First-principles data

## ZnAs2F12 [P-1], sheet, 1 layer
DFT (r2SCAN) results
ionisation energy: 11.3 eV

## AlGeTe$_3$ [No. 162], two-dimensional structure, layer count 1
PBEsol+D3(BJ) results
ionisation energy: 5.2 eV

## ordered CdSe$_{0.6}$Te$_{0.4}$(010) slab [No. 160], slab thickness = 6.6 Å
hybrid DFT (HSE06) results
ionisation energy: 6.0 eV

## RbLiBr2 [P4/nmm], (100) surface, 10.0 Å film
HISS results
ionisation energy: 7.5 eV

## AuGaS$_2$(010) slab [No. 9], slab thickness = 4.2 Å
rev-vdW-DF2 results
ionisation energy: 5.7 eV

## ordered LaP$_{0.5}$As$_{0.5}$(110) slab [No. 123], slab thickness = 12.1 Å
DFT (r2SCAN) results
ionisation energy: 3.8 eV

## orthorhombic CsAgCl$_2$(001) slab, slab thickness = 8.3 Å
hybrid DFT (HSE06) results
ionisation energy: 6.4 eV

## ordered Sc$_{0.75}$Ga$_{0.25}$N(010) slab [No. 12], slab thickness = 7.8 Å
rev-vdW-DF2 results
ionisation energy: 3.9 eV

## CsCuF$_3$(100) slab [No. 127], slab thickness = 12.9 Å
r²SCAN+rVV10 results
ionisation energy: 6.5 eV

## Ba$_2$MgF$_6$(10-10) slab [No. 164], slab thickness = 14.9 Å
HSE12+SOC results
ionisation energy: 7.7 eV

## Ag2CuInSe4 [I-42m], (100) surface, 3.6 Å film
hybrid DFT (HSE06) results
remark: doubtful: this k-mesh is coarse for a metal
ionisation energy: 6.3 eV

## CaZnP(110) slab [No. 12], slab thickness = 7.4 Å
DFT (r2SCAN) results
ionisation energy: 4.0 eV

## Li2BrI [Cm], (010) surface, 4.3 Å film
r²SCAN+D3(BJ)-ATM results
ionisation energy: 7.2 eV

## Na$_2$ThAs$_2$(10-11) slab [No. 164], slab thickness = 13.7 Å
DFT (r2SCAN) results
ionisation energy: 4.5 eV

## CsHg2GaTe4 [I222], (001) surface, 9.4 Å film
HSEsol results
ionisation energy: 5.8 eV

## wurtzite-derived CdGeN$_2$(010) slab, slab thickness = 10.3 Å
DFT (PBEsol) results
ionisation energy: 5.9 eV